DFT results

Task: estimate the DFT-LDA result for beryllium-doped wurtzite ZnO (8.33% of cation sites) ((0001) film, ε_xx = ε_yy = -2%, single SQS cell (Zn44Be4O48)) (remark: not checked against measurements).
Answer: piezoelectrically stiffened longitudinal sound velocity along the c axis 7.14 km/s

Task: estimate the r²SCAN result for substitutional Ag on the Mg site (Ag_Mg) in rock salt MgO (minimum-energy configuration at every charge state) (remark: not checked against measurements).
Answer: defect relaxation volume in charge state +1 at E_F = E_VBM 6.2 Å^3 and relaxation volume of the defect with charge +1, electron chemical potential at the CBM 16.0 Å^3

Q: What does r²SCAN give for substitutional Si on the Al site (Si_Al) in α-Al2O3 (in the q = -1 charge state) (remark: such values missed their lab check, which had only other elements)?
A: The initial-state chemical shift of the Al 2p binding energy with respect to the defect-free host, averaged over 3 atoms located 2.9 Å from the center of the defect is -0.40 eV, the initial-state Al 2p BE shift vs. pristine bulk (one atom at 3.0 Å from the defect center, lower-valued of 2 distinct environments there) is -0.38 eV, the initial-state Al 2p core-level binding energy shift relative to the pristine crystal for an atom 3.0 Å from the defect center (higher value of 2 inequivalent site types at that distance) is -0.11 eV, the Al 2p XPS binding energy shift from the pristine host (initial-state approximation, one atom 3.1 Å away from the defect center) is -1.10 eV and the initial-state chemical shift of the Al 2p binding energy with respect to the defect-free host, averaged over 3 atoms located 4.0 Å from the center of the defect is -0.72 eV.

Task: estimate the harmonic transition-state theory on rev-vdW-DF2 result for the ring → chain transition of a C6 cluster adsorbed on the silicon-terminated (111) face of CoSi2 (chain-C6: a chain of bare carbon atoms, ring-C6: a ring of bare carbon atoms) (remark: this method missed its lab check on barriers).
Answer: log₁₀ of the forward rate constant k_f (s⁻¹) at 200 °C 7.3, log₁₀ of the forward rate constant k_f (s⁻¹) at 300 °C 8.3 and log₁₀ of the forward rate constant k_f (s⁻¹) at 400 °C 9.1

Q: What does r2SCAN+rVV10//rev-vdW-DF2 give for CuCl on Cu(111) (remark: the same calculation in rev-vdW-DF2 missed its lab check on binding energies)?
A: The Gibbs free energy change on adsorption (harmonic) at 200 °C and 10 Pa is -1.76 eV, the Gibbs free energy change on adsorption (harmonic) at 300 °C and 10 Pa is -1.53 eV and the Gibbs free energy change on adsorption (harmonic) at 400 °C and 10 Pa is -1.30 eV.

Task: estimate the HSE06 ΔSCF on r2SCAN+rVV10 geometries result for a Cl atom (in Cl3Hf; bonded to Hf; accepting an H bond from N; one of 2 alike) of the adsorbed product of the step N-H* + HfCl4 → N-HfCl3* + HCl on aminated monoclinic HfO2(001) (bridging NH2: 3.8 nm⁻², bridging OH: 3.8 nm⁻²) (coverage 0.95 × 10¹⁴ cm⁻²) (remark: its lab check passed, but had no case like this; the surface is metastable, as it has a lower form; the product may have lower forms).
Answer: binding energy E_b of the chlorine 2p3/2 level with respect to the vacuum level of the surface without adsorbates (calibrated to one measured line) 202.71 eV

Q: What does PBEsol + Boltzmann transport give for fcc Ir(111) slab with one Ru adsorbate atom per surface supercell (102 Å² surface supercell) (remark: the same calculation in r2SCAN missed its lab check)?
A: The diffuse scattering fraction 1 - p (0 for specular scattering) is 0.762, the surface-scattering contribution to the resistivity–thickness product per surface, thick-film limit is 4.48 μΩ cm nm, the σ_d (diffuse scattering, per defect) is 23.1 Å² and the excess ρ·t over the clean surface for a normalized defect density of 1 nm⁻² is 1.36 μΩ cm nm.

Task: estimate the r2SCAN+rVV10 result for bixbyite-type In2O3(111) prehydroxylated with 3.4 OH/nm² in bridge sites, after uptake of 2.3 HCl/nm² (surface area of 1.78 nm² per cell) (remark: a rebuilt layer, which a real surface needn't reach; from a provisional projection).
Answer: average In-O back-bond ICOHP before surface modification (bonds that stay intact, surface In that receives 1 added Cl) -3.56 eV and post-modification mean ICOHP of surviving back bonds to O at surface In bonded to 1 added Cl -3.45 eV

Task: estimate the transition-state theory on rev-vdW-DF2//r2SCAN+rVV10 result for the reaction Ru(tmm)(CO)3 → Ru(tmm)(CO)2* + CO (Ru(tmm)(CO)3 = tricarbonyl(trimethylenemethane)ruthenium) at a full inhibitor layer of aniline (bound by aniline + OH* → C6H6N* + H2O; 4.2 per nm²), less one molecule per cell, on OH-covered Cu2O(100) (5.6 bridging OH per nm²), a model for native Cu oxide (1.43 nm² supercell, gas pressure 10 Pa) (remark: not checked against measurements; from a constrained structure, not a true saddle; with estimated vibrations).
Answer: Arrhenius activation energy of the reaction from the adsorbed state at 250 °C 1.88 eV, log10 of the rate constant from the adsorbed state in s⁻¹ at 250 °C -5.8, base-10 logarithm of the reverse rate coefficient in s⁻¹ at 250 °C 12.0 and log10 of the reactive sticking probability at 250 °C -19.7

Task: estimate the r²SCAN result for an O atom (bonded to 3 Ga; 3.17 Å from the defect) at interstitial H (charge -1; as a hydroxyl; nearest metals In at 2.6 Å, In at 2.8 Å, Ga at 2.9 Å, Ga at 3.0 Å and Ga at 3.4 Å) in a-In-Ga-O (cation ratio In:Ga = 1:2) (remark: not checked against measurements; a learned potential made the glass; metals trap two of the electrons, and in HSE06 such forms are almost never as stable as charge +1; without the cell's charged background, about 0.2 eV higher per unit of positive charge; with the core hole its sign may differ).
Answer: O 1s binding energy shift in the initial-state approximation, relative to the O mean in the pristine film -0.21 eV and initial-state ΔBE(O 1s) vs. the same atom without the defect -0.03 eV

Task: estimate the r2SCAN+rVV10 result for polar orthorhombic (Pca21) ZrO2 with La on 6.25% of the cation sites and F on 3.12% of the anion sites (stress-free, one quasi-random Zr30La2O62F2 cell).
Answer: mass per unit volume 6.040 g/cc and effective polar phonon frequency 292 cm-1

Q: What does scalar-relativistic r2SCAN give for a single gas-phase pair of neutral Li and Al atoms (collision treated classically, repulsive wall only, lowest state found, as a function of relative translational energy) (remark: not checked against measurements)?
A: The σ_m at 100 eV is 1.33 Å², the σ_m at 300 eV is 0.626 Å², the σ_m at 1000 eV is 0.202 Å² and the σ_m at 3000 eV is 0.0608 Å².